Calculated properties

m-hafnium dioxide, arsenic interstitial, charge state +3 | hybrid DFT (HSE06) | distance from As to O (the nearest O) 1.74 Å | stretching force constant between As and O (the nearest O) 23.6 eV/Å² | distance from As to O (the 2nd nearest O) 1.77 Å | stretching force constant between As and O (the 2nd nearest O) 18.5 eV/Å² | distance from As to O (the 3rd nearest O) 1.78 Å | stretching force constant between As and O (the 3rd nearest O) 16.4 eV/Å²